Calculated properties

## InP (indium phosphide) (F4̄3m, cubic), ordered alloy with Y on 1 of 8 In sites, F4̄3m In₇YP₈ cell, zero net charge, [111] tensile loading, transverse and shear stresses relaxed
HSE06 on r2SCAN geometries results
remark: not checked against measurements; earlier instabilities weren't tested
estimated ideal tensile strength σ_ideal at the r2SCAN peak-stress strain: 10.7 GPa

## Cu (copper) (Fm3̄m, cubic), ordered alloy with Ti on 1 of 16 Cu sites, neutral Cu₁₅Ti cell with Im-3m symmetry, [110] tension, lateral contraction and shears free to relax
PBEsol results
remark: not checked against measurements; earlier instabilities weren't tested
ideal tensile strength (first maximum of the true stress): 4.78 GPa
ε_eng at peak tensile stress: 7.0 %
change in ideal tensile strength relative to the pure host: -15.8 %

## TiN (titanium nitride) (Fm3̄m, cubic), ordered alloy with Si on 1 of 8 Ti sites, neutral Ti7SiN8 cell of symmetry Fm-3m, in tension along [100], other stresses relaxed
RPBE results
remark: not checked against measurements; earlier instabilities weren't tested; the pure host has one before its peak
ideal tensile strength (first maximum of the true stress): 26.3 GPa
ε_eng at peak tensile stress: 10.6 %
change in ideal tensile strength relative to the pure host: -7.1 %